DFT results

Crystal; Symmetry; System; Method; Remark; Result
Zr3GeN2; P63/mmc; neutral Ge vacancy, 36-atom cell, from the pure elements; MACE-MPA-0 (machine-learned potential); -; E_form 1.58 eV
Ba6RhSb2; P31m; neutral native Rh interstitial (Rh_i), 27-atom host supercell; hybrid DFT (HSE06); -; N(E) within ~0.4 eV of EF 0.568 states/eV per atom
AgCu3Te4Ti; I222; -; SCAN; doubtful: it includes the strain energy of another functional's geometry; ΔEf -0.31 eV atom⁻¹
Ag3AlZn3; P63/m; (0001) facet, 8.9 Å thick film; DFT-PBEsol; -; specific surface energy 0.99 J m⁻²
Mg2Te7Zn5; Imm2; neutral Zn vacancy (VZn) (site 2 of 3), 28-atom host supercell; hybrid DFT (HSE06); doubtful: the moment doesn't fit the electron count, so bands are partly filled on this k-mesh; "computed largest eigenvalue gap in the neighborhood of the Fermi level 1.789 eV; computed HOMO-LUMO gap 0.000 eV; total magnetic moment per cell 1.751 Bohr magnetons; largest local spin magnetic moment μ_spin 0.379 Bohr magnetons"
Au2In; -; slab cut parallel to the (101) plane, ca. 9 Å thick; MS-PBEl; doubtful; N(E) within ~0.2 eV of EF 0.359 states/eV per atom
Al4TiGeO10; Amm2; Si substituting for Al (site 2 of 2), 25% Si; DFT (r2SCAN); doubtful: the moment doesn't fit the electron count, so bands are partly filled on this k-mesh; "total magnetic moment per cell 0.723 Bohr magnetons; largest local spin magnetic moment μ_spin 0.341 Bohr magnetons"
Ge2Ni9Sc; P4/mmm; Si-on-Ge substitution (SiGe), 1 out of 8; DFT-PBEsol; -; N(E) within ~0.4 eV of EF 0.790 states/eV per atom
CoGa2Ti; Cmcm; -; MACE-MPA-0 (machine-learned potential); -; volume 14.1 Å³ per atom
BaO6SeSrZn; F-43m; -; BEEF-vdW; -; θD from elastic constants 433.5 K
ordered ZnS0.25Te0.75; I-42m; -; DFT (r2SCAN); -; CBM effective mass 0.14 m_e
C4Ge4Si3Sn5; Cm; -; DFT-PBEsol; -; ΔEf 0.38 eV atom⁻¹
CsNaS2Zn; -; slab cut parallel to the (001) plane, roughly 8 angstroms thick, using the ordered phase's crystallographic axes; vdW-DF3-opt1; -; E_vac − E_VBM 4.50 eV
Pb6SeTe5; Pmmm; P-on-Te substitution (PTe) (site 3 of 3), 1 out of 10; DFT (r2SCAN); -; "lattice parameter along the a axis 4.501 Å; lattice parameter b 6.431 Å; c lattice constant 13.78 Å; mean distance between the dopant and its 6 nearest neighbours 2.997 Å; ΔV/V (per-atom volumes) -2.184 %"
GeRh2Zn; Fm-3m; neutral Ge vacancy (VGe), 32-atom supercell, referenced to the pure elements; DFT-PBEsol; doubtful; E_form 1.29 eV
CuFe2Zr3; P4/mmm; -; WC; doubtful: it includes the strain energy of another functional's geometry; ΔEf -0.19 eV atom⁻¹
AlGe3Ni4Sr2; P-4m2; neutral Ge vacancy (VGe) (4-fold site), 30-atom supercell, referenced to the pure elements; DFT (LDA); doubtful: it includes the strain energy of another functional's geometry; E_form 3.18 eV
Zr6CN; P-31c; neutral N vacancy, 32-atom cell; DFT (r2SCAN); -; N(E) within ~0.4 eV of EF 0.852 states/eV per atom
Co4Ga4Ir2Mn4NiPd; I-42m; -; MACE-MPA-0 (machine-learned potential); -; "transverse sound velocity vt of the polycrystalline aggregate 2.599 km/s; θD from elastic constants 369.3 K"
ordered MgSe0.5Te0.5; R3m; neutral native Se interstitial (Se_i), 52-atom supercell, referenced to the pure elements; hybrid DFT (HSE06); -; E_form 0.90 eV
CHf4O2Zr2; C2/m; -; DFT-PBEsol; -; "N(E) within ~0.4 eV of EF 0.747 states/eV per atom; Voigt–Reuss–Hill shear modulus 78.79 GPa; Young's modulus (Voigt–Reuss–Hill average) 206.0 GPa; maximum zone-centre vibrational frequency of the computational cell 586.6 cm⁻¹; energy relative to the composition-weighted average of Zr6CO2 and Hf6CO2 in their P-31m forms -1.476 meV per atom; ν_VRH 0.307"
Cd3Pb4S5Te2; P1; neutral Pb vacancy (VPb) (site 1 of 4), 28-atom supercell, referenced to the pure elements; hybrid DFT (HSE06); doubtful: it includes the strain energy of another functional's geometry; E_form 2.08 eV
CCrGaTa; P-3m1; (11-20) facet, 7.5 Å thick film; hybrid DFT (HSE06); -; computed band gap Eg 0.00 eV
La6NO5; C2/m; (010) surface, 10.9 Å film; DFT (r2SCAN); -; N(E) within ~0.2 eV of EF 0.634 states/eV per atom